| crystal | space group | system | method | remark | calculated band gap Eg [eV] |
|---|---|---|---|---|---|
| PbGeSi | P-3m1 | -2.4% biaxial strain in the (0001) plane | SCAN | - | 0.00 |
| Mg2TiO4 (magnesium orthotitanate) | Imma | - | DFT-PBEsol | - | 3.43 |
| Cs3NaTe4 | Immm | +1.6% uniaxial strain along [001] | DFT-PBEsol | doubtful: the gap is so narrow that the bands may be crossed or inverted | 0.10 |
| LiAgPb2S3 | Cm | - | DFT-HSE06 | - | 1.36 |
| PbF4 (lead tetrafluoride) | I-43m | - | M06-2X | - | 6.52 |
| In4Cu4Se7S | Imm2 | - | DFT-r2SCAN | doubtful: the gap is so narrow that the bands may be crossed or inverted | 0.04 |
| tetragonal zircon BVO | I41/amd | under uniaxial strain of +2.25% in the [001] direction, other dimensions fixed | LAK | - | 3.24 |
| Pb2CGe | R3m | +1.5% [0001] uniaxial strain | DFT-r2SCAN | - | 0.00 |